Computed values

Task: estimate the r2SCAN result for LuFe4B [P6/mmm, No. 191].
Answer: incompressibility 162 GPa

Q: What does r2SCAN+rVV10 give for Zn4P2S [P4_2/nmc, No. 137]?
A: The formation energy per atom is -0.43 eV per atom.

Task: estimate the r2SCAN result for CaP4 [P2_1/c, No. 14].
Answer: atomic volume 23.2 Å³ per atom

Q: What does r2SCAN give for PrCo2Al8 [Pbam, No. 55]?
A: The density is 4.45 g cm⁻³, the formation energy ΔEcp relative to the most competing phases is -5 meV per atom and the DOS at EF is 0.36 per eV per atom.

Q: What does r2SCAN+rVV10 give for PtAlCrSe4 [P2_1/m, No. 11]?
A: The density is 6.44 g cm⁻³, the formation energy ΔEcp relative to the most competing phases is 24 meV per atom and the cohesive energy per atom is 4.26 eV per atom.

Task: estimate the PBEsol+DMFT at 600 K, paramagnetic result for NaSrNbVO6 [I4_122, No. 98] (double counting: following, bands: pbesol, kelvin: 600).
Answer: energy gap from paramagnetic DMFT 0.0 eV, DMFT mass enhancement 1.98, DMFT Sommerfeld coefficient Cel/T per formula unit 13.8 mJ/(mol K²), largest PM-state long-lived site magnetic moment along one axis calculated with DMFT 0.65 μ_B and largest DMFT instantaneous on-site magnetic moment (z component) 1.58 μ_B

Q: What does r2SCAN give for AgBr [F-43m, No. 216]?
A: The highest longitudinal piezoelectric stress constant is 0.37 C m⁻², the g33,max is 556.8 mV m/N, the piezoelectric d coefficient for hydrostatic loading is 0.0 pC/N, the max. k_t² is 6.0 %, the maximum thickness-shear mode (TSM) coupling k² is 30.7 % and the largest transverse piezoelectric stress coefficient e31,f of a film clamped in plane is 0.48 C m⁻².

Q: What does r2SCAN give for Yb2MnFeO6 [P2_1/c, No. 14]?
A: The density is 8.47 g cm⁻³, the formation energy ΔEcp relative to the most competing phases is -1 meV per atom and the cohesive energy per atom is 5.62 eV per atom.